Pd-Cu compound Pd3Cu2 (space group R-3m) by r²SCAN -> bulk modulus 175 GPa